With r2SCAN+D3(BJ)-ATM, we obtain for yavapaiite-type BaSnP₂O₈ (+1.6% uniaxial strain along [001]) an effective mass of electrons of 0.62 m0.